Calculated properties

Within rev-vdW-DF2//r2SCAN+rVV10, initially clean Ir(100) after adsorption of 20.4 O atoms per nm² (1.18 nm² surface cell) (remark: a rebuilt layer, which a real surface needn't reach; r2SCAN+rVV10 missed its lab check on level shifts; r2SCAN+rVV10's magnetism here may be an artefact; this coverage is unstable against its neighbours, or a lower structure was missed) is found to have a WF of 6.88 eV and a ΔΦ relative to the unmodified surface of 1.08 eV.
initially clean Au(111) after adsorption of 27.5 O atoms per nm² (0.87 nm² surface cell) was studied in r2SCAN+rVV10 (remark: a rebuilt layer, which a real surface needn't reach; this method missed its lab check on level shifts), where its WF equals 6.76 eV and its ΔΦ relative to the unmodified surface equals 1.49 eV.
Within r²SCAN, a free-standing 1.02 nm diameter [100] nanowire of titanium trialuminide in I4/mmm (D0₂₂ phase, 20 atoms per 1D unit cell, Al<sub>15</sub>Ti<sub>5</sub>) (remark: this method missed its lab check on elements' work functions; magnetic here, unlike the bulk, perhaps spuriously) is found to have a work function Φ of 4.07 eV.
Within rev-vdW-DF2, CH<sub>3</sub>O-covered Al/Ru-terminated RuAl(110) (surface cell area 1.01 nm²) (remark: the surface itself rearranges) is found to have a work function at a coverage of 9.9 per nm² of 2.88 eV, an average Bader charge per adsorbate at a coverage of 9.9 nm⁻² of -0.82 e, a work function at a coverage of 10.9 per nm² of 3.03 eV, an average Bader charge per adsorbate at a coverage of 10.9 nm⁻² of -0.81 e, a work function at a coverage of 11.8 per nm² of 2.82 eV and an average Bader charge per adsorbate at a coverage of 11.8 nm⁻² of -0.80 e.
Within r²SCAN, a free-standing 0.45 nm diameter [111] nanowire of triniobium aluminide in Pm-3n (wire stoichiometry Al<sub>2</sub>Nb<sub>6</sub>, 8 atoms in the 1D unit cell) (remark: this method missed its lab check on elements' work functions; partly reconstructed from the ideal cut; magnetic here, unlike the bulk, perhaps spuriously; counted from a Fermi level inside its gap) is found to have a work function Φ of 3.52 eV.
Within rev-vdW-DF2, an adlayer of vtms on Al/Cu-terminated η2-CuAl(001) (axes b < c < a) (1.48 nm² cell, vtms: vinyltrimethylsilane, SiC5H12) (remark: a forced packing, past saturation) is found to have a work function at a coverage of 4.1 per nm² of 4.33 eV and an average Bader charge per adsorbate at a coverage of 4.1 nm⁻² of -1.12 e.
A free-standing 1.06 nm thick (100) film of titanium(III) nitride in Fm-3m (5 layers of atoms, upper face decorated with ordered oxygen adatoms at an areal density of 5.6 nm⁻²) was studied in r²SCAN (remark: this method missed its lab check on elements' work functions; partly reconstructed from the ideal cut), where its average work function of the top and bottom surfaces equals 4.94 eV.
Within RPBE on rescaled r2SCAN geometries, a free-standing 2.27 nm thick (110) film of ruthenium monosilicide in Pm-3m (11-atomic-layer-thick film) (remark: this method missed its lab check on elements' work functions) is found to have a work function Φ of 4.80 eV.
Within RPBE//r2SCAN+rVV10, initially clean Co(0001) after adsorption of 6.3 H atoms per nm² (0.63 nm² surface cell) (remark: r2SCAN+rVV10 missed its lab check on level shifts) is found to have a WF of 4.81 eV and a ΔΦ relative to the unmodified surface of -0.02 eV.
A free-standing 1.1 nm thick (001) film of zirconium disilicide in Cmcm (6-atomic-layer-thick film) was studied in r²SCAN (remark: this method missed its lab check on elements' work functions), where its work function Φ equals 4.34 eV.
Within rev-vdW-DF2//r2SCAN+rVV10, initially clean Ag(100) after adsorption of 9.0 F atoms per nm² (1.33 nm² surface cell) (remark: r2SCAN+rVV10 missed its lab check on level shifts) is found to have a WF of 7.08 eV and a ΔΦ relative to the unmodified surface of 2.55 eV.
A free-standing 1.14 nm thick (001) film of tantalum monophosphide in I4<sub>1</sub>md (8 atomic planes, different top and bottom terminations (top: Ta), ordered array of 9 N adatoms per nm² on the upper surface) was studied in r²SCAN (remark: this method missed its lab check on elements' work functions), where its average work function of the top and bottom surfaces equals 6.33 eV.
initially bare NbN(100) with 1.3 N per nm² removed and 3 Cl put in place of each (0.78 nm² surface cell) was studied in RPBE//r2SCAN+rVV10, where its WF equals 5.06 eV and its ΔΦ relative to the unmodified surface equals 2.06 eV.
Within rev-vdW-DF2, an adlayer of CuCp on Al/Cu-terminated θ-CuAl2(101) (surface cell area 1.88 nm²) (remark: at best metastable in rev-vdW-DF2) is found to have a work function at a coverage of 1.6 per nm² of 4.03 eV, an average Bader charge per adsorbate at a coverage of 1.6 nm⁻² of -1.33 e, a work function at a coverage of 2.1 per nm² of 4.07 eV, an average Bader charge per adsorbate at a coverage of 2.1 nm⁻² of -1.18 e, a work function at a coverage of 3.7 per nm² of 4.37 eV and an average Bader charge per adsorbate at a coverage of 3.7 nm⁻² of -1.06 e.
A free-standing 0.69 nm thick (111) film of gold dialuminide in Fm-3m (6 atomic planes, both surfaces ending in Al 0.87 Å above the adjacent Au plane as cut) was studied in PBEsol on rescaled r2SCAN geometries (remark: this method missed its lab check on elements' work functions), where its work function Φ equals 4.40 eV.
Within PBEsol on rescaled r2SCAN geometries, a free-standing 0.72 nm thick (0001) film of TaN in P-6m2 (5 atomic layers, both faces Ta-terminated, with 6.7 H atoms/nm² adsorbed in an ordered layer on the top face) (remark: this method missed its lab check on elements' work functions) is found to have an average work function of the top and bottom surfaces of 5.00 eV.
Within r²SCAN, a free-standing 0.64 nm diameter [110] nanowire of Mo3Si in Pm-3n (15 atoms per repeat, as Mo11Si4) (remark: this method missed its lab check on elements' work functions; magnetic here, unlike the bulk, perhaps spuriously) is found to have a work function Φ of 3.71 eV.
Within RPBE on rescaled r2SCAN geometries, a free-standing 0.55 nm diameter [110] nanowire of ditungsten nitride in I4<sub>1</sub>/amd (wire stoichiometry W<sub>8</sub>N<sub>4</sub>, 12 atoms in the 1D unit cell) (remark: this method missed its lab check on elements' work functions; partly reconstructed from the ideal cut; counted from a Fermi level inside its gap) is found to have a work function Φ of 4.00 eV.